Calculated properties

crystal  case  functional  computed E<sub>g</sub> (direct) [eV]  lab value
ZnSe  biaxial ε<sub>∥</sub> = +2%, (001) plane  GW (G₀W₀@PBE)  2.195  unstrained ZnSe (sphalerite, F-43m): band gap 2.58 eV (at Γ)